Calculations on Cl-substituted anatase TiO2 (I41/amd) ([Cl] = 4.6×10²⁰ cm⁻³, 0.781% of O sites) (neutral dopant superlattice, lattice fixed at the undoped r2SCAN value, Cs site, without SOC) with LAK on r2SCAN geometries (remark: the same calculation in HSE06 missed its lab check; another form is close in energy, and other methods may prefer it) yield an EF − E_VBM of 2.989 eV, an electron conductivity effective mass of 0.831 m₀ and an unscreened free-carrier plasma energy of 0.871 eV.
With r2SCAN+rVV10, we obtain for bis(ethylcyclopentadienyl)ruthenium(II) on the clean Cu(100) surface (molecularly adsorbed at 0.99 per nm²) (remark: partly dissociated, with a bond stretched by over 18%) a length of the shortest adsorbate-to-surface Ru-Cu bond of 2.57 Å, a length of the shortest adsorbate-to-surface C-Cu bond of 2.07 Å, a largest Δd(Ru-C) on adsorption of 2.654 Å, a largest Δd(C-H) on adsorption of 0.056 Å and a largest C-C bond length change upon adsorption of 0.023 Å.
With r2SCAN meta-GGA, we obtain for the Si–Ca complex (SiY–CaY) in bixbyite Y2O3 (charge state 0, at the Y site coordinated by 6 O at 2.25–2.33 Å) (remark: such values missed their lab check, which had only other elements) an initial-state ΔBE(Y 3d) vs. defect-free crystal (single atom at r = 4.0 Å from defect center) of -0.05 eV, an initial-state ΔBE(Y 3d) vs. defect-free crystal (single atom at r = 4.6 Å from defect center) of -0.07 eV, an initial-state ΔBE(Y 3d) vs. defect-free crystal (single atom at r = 4.8 Å from defect center) of -0.19 eV and an initial-state ΔBE(Y 3d) vs. defect-free crystal (single atom at r = 5.9 Å from defect center) of 0.41 eV.
With rev-vdW-DF2, we obtain for the band of the Si-O stretch of OH bonded to Si (one mode per cell) at the reacting site after the step O-H* + Hf(OEt)4 → O-Hf(OEt)3* + EtOH on α-cristobalite SiO2(101) with 4.9 single silanols per nm² (1.6 nm² cell) (remark: not checked against measurements; the product may have lower forms) a surface-normal component of the infrared intensity per cell of 52 km/mol.
Calculations on a Ga atom (bonded to 4 O at 1.83 to 1.90 Å) in amorphous In-Ga-Zn-O (In:Ga:Zn = 1:2:1) (quenched structure 6, no defects) with LAK on r2SCAN geometries (remark: such values missed their lab check; a learned potential made the glass) yield a NQCC C_Q for Ga-71 of 14.4 MHz.
With r2SCAN on HSE06 geometries, we obtain for C on O's site next to Ti on Hf's site in HfZrO4 (Pc) (polar orthorhombic phase, Hf and Zr in alternate (001) planes, charge +1, spin 1/2, on the O site with 2 Hf and 1 Zr at a mean 2.11 Å, about C1 symmetry, nucleus: Ti with 6 O at 1.96 to 2.33 Å and 1 C at 2.02 Å, part of the defect, 2.02 Å from the atom with the most spin) (remark: transition-metal guests' couplings missed their lab check; this charge is never the stable one; much of the isotropic part may be the PAW potential's error; the orbital term is left out, and may be large; in a test radical the isotropic part was over 25% off the all-electron value) an A_iso(⁴⁷Ti) of 3.17 MHz.
With LAK on r2SCAN geometries, we obtain for an O atom (bonded to 1 In and 2 Ga; 3.53 Å from the defect) at an O vacancy holding one H (charge -1; as H on metal; the missing O was bonded to 1 In, 1 Ga and 2 Zn; nearest metals Zn at 1.9 Å, Zn at 2.0 Å, Ga at 2.0 Å, In at 2.2 Å and Zn at 2.8 Å) in amorphous In-Ga-Zn-O (In:Ga:Zn = 1:3:6) (remark: such values missed their lab check; a learned potential made the glass; it may ionize in a larger cell; metals trap two of the electrons, and in HSE06 such forms are almost never as stable as charge +1) a NQCC C_Q for ¹⁷O of 3.96 MHz.
Calculations on N diffusion along the coincidence-site-lattice interface between Mo(110) and Ta-terminated WC-structured TaN(0001) (15:14 lattice match, 0.4° rotation, strains of 1.4% and -0.7% in TaN) with r2SCAN meta-GGA (remark: this method missed its lab check; an idealized interface) yield a N_i migration barrier, [-111] direction of 2.52 eV and a N_i migration barrier, [1-12] direction of 2.52 eV.
With r2SCAN meta-GGA, we obtain for Ir on Zn's site in MgZn3Se4 (P-43m) (an ordered alloy) a distance between Ir and its nearest neighbor Se in the +2 charge state of 2.40 Å, a Δr(Ir) from the lattice site, q = +2 of 0.01 Å, a distance between Ir and its nearest neighbor Se in the +1 charge state of 2.45 Å, a Δr(Ir) from the lattice site, q = +1 of 0.02 Å, a distance between Ir and its nearest neighbor Se in the 0 charge state of 2.51 Å and a Δr(Ir) from the lattice site, q = 0 of 0.01 Å.
With G0W0@ωB97X-D3(BJ)//ωB97X-D3(BJ), we obtain for gaseous Si(vinyl)Cl2 (name: dichloro(vinyl)silicon) (remark: not checked against measurements) a vertical ionization energy from occupied level 13 (counted from the HOMO, degenerate levels as one) of 24.8 eV, a vertical ionization energy from occupied level 14 (counted from the HOMO, degenerate levels as one) of 25.2 eV and a vertical ionization energy from occupied level 15 (counted from the HOMO, degenerate levels as one) of 25.9 eV.
Calculations on the reaction SiH4* → SiH3* + H* on Ru/Si-terminated CsCl-type RuSi(110) with 6.2 CO per nm² preadsorbed (periodic surface cell of 0.97 square nanometres) with harmonic transition-state theory on rev-vdW-DF2 (remark: this method missed its lab check on clean surfaces' barriers; it may split as it lands) yield a 200 °C forward rate constant, log10(k/s⁻¹) of 6.6, a 300 °C forward rate constant, log10(k/s⁻¹) of 7.8 and a 400 °C forward rate constant, log10(k/s⁻¹) of 8.6.
With r2SCAN on r2SCAN+rVV10 geometries, we obtain for intact adsorbed AlEt3 on fluorinated monoclinic HfO2(-111) surface (18.3 F/nm²) (coverage = 0.76/nm2) (remark: the surface is metastable, as it has a lower form; partly dissociated, with a bond stretched by over 18%; a bond of the surface opens) a ΔE_vac relative to the adsorbate-free surface of -0.72 eV.